## Ni2BiO4 [Fd-3m, cubic]
DFT (r2SCAN) results
N(EF) including spin-orbit coupling: 0.31 per eV per atom

## VAuS2 [P63/mmc, hexagonal]
DFT (r2SCAN) results
u_rms,∥c(Au, 298 K): 0.064 angstrom
square root of the mean-square displacement (MSD) of Au along an axis normal to c at 298 K: 0.121 angstrom
u_rms,∥c(V, 298 K): 0.059 angstrom
square root of the mean-square displacement (MSD) of V along an axis normal to c at 298 K: 0.069 angstrom
u_rms,∥c(S, 298 K): 0.062 angstrom
square root of the mean-square displacement (MSD) of S along an axis normal to c at 298 K: 0.075 angstrom

## defect chalcopyrite magnesium gallium selenide
r2SCAN+rVV10 results
average volume per atom: 25.1 Å³ per atom

## CsLiSO4 (caesium lithium sulphate) [Pnma, orthorhombic], conduction electrons
HSE06 + spin-orbit coupling results
Seebeck coefficient S at T = 600 K and doping concentration 1e+18 cm⁻³: -495 μV/K
Seebeck coefficient S at T = 600 K and doping concentration 1e+19 cm⁻³: -299 μV/K
Seebeck coefficient S at T = 600 K and doping concentration 1e+20 cm⁻³: -126 μV/K

## BaIn2F8 [C2/m], holes
r2SCAN + spin-orbit coupling results
remark: The holes are so heavy that they may hop rather than move in bands, which the calculation assumes
Seebeck coefficient S at T = 300 K and doping concentration 1e+18 cm⁻³: 766 μV/K
Seebeck coefficient S at T = 300 K and doping concentration 1e+19 cm⁻³: 568 μV/K
Seebeck coefficient S at T = 300 K and doping concentration 1e+20 cm⁻³: 369 μV/K
Seebeck coefficient S at T = 300 K and doping concentration 1e+21 cm⁻³: 172 μV/K

## MnIn2F6 [P-1]
r2SCAN+U results
formation energy: -2.65 eV per atom

## CaGeSe2 [Pm, monoclinic], holes in the valence band
HSE06 + spin-orbit coupling results
Seebeck coefficient S at T = 300 K and doping concentration 1e+18 cm⁻³: 345 μV/K
Seebeck coefficient S at T = 300 K and doping concentration 1e+19 cm⁻³: 175 μV/K
Seebeck coefficient S at T = 300 K and doping concentration 1e+20 cm⁻³: 91 μV/K
Seebeck coefficient S at T = 300 K and doping concentration 1e+21 cm⁻³: 34 μV/K

## Ag2ZrTe3 [C2/m]
HSE06 + spin-orbit coupling results
intrinsic carrier conc. (T = 600 K): 6.1e+16 cm⁻³
intrinsic carrier conc. (T = 900 K): 1.4e+18 cm⁻³

## layered double perovskite Co2LaBaO6
DFT (r2SCAN) results
m(Co): 1.98 Bohr magnetons

## ZrGeTe3Se [Cmc21, orthorhombic], holes in the valence band
r2SCAN + spin-orbit coupling results
remark: The undoped crystal's own electrons and holes change the coefficient by 10 μV/K or more up to 10¹⁸ per cm³ at 600 K and up to 10¹⁹ at 900 K, and the second set's often at heavier doping and lower temperature too. Those values hang on the gap, and on giving electrons and holes the same relaxation time. r2SCAN usually makes a gap too narrow. HSE06 gives these bands a gap of 0.84 eV
Seebeck coefficient S at T = 600 K and doping concentration 1e+18 cm⁻³: 446 μV/K
Seebeck coefficient S at T = 600 K and doping concentration 1e+19 cm⁻³: 336 μV/K
Seebeck coefficient S at T = 600 K and doping concentration 1e+20 cm⁻³: 168 μV/K
Seebeck coefficient S at T = 600 K and doping concentration 1e+21 cm⁻³: 65 μV/K

## Sr2TeS [R-3m]
r2SCAN + spin-orbit coupling results
relaxation-time-normalized electrical conductivity of the undoped crystal parallel to the a axis at 900 K: 0.00011 ×10¹⁸ per Ω m s
relaxation-time-normalized electrical conductivity of the undoped crystal parallel to the c axis at 900 K: 7.7e-05 ×10¹⁸ per Ω m s

## IrLa6O12 [R-3, rhombohedral], at 300 K
DFT (r2SCAN) results
κ_lat: 4.0 W/(m·K)
isotopically pure lattice thermal conductivity: 4.0 W/(m·K)
lattice contribution to the thermal conductivity with 100 nm grains: 2.7 W/(m·K)
phonon thermal diffusivity: 1.9 mm²/s
CV per unit volume: 2.16 MJ/(m³ K)
heat-capacity-weighted phonon–phonon linewidth in per cent of frequency: 2.5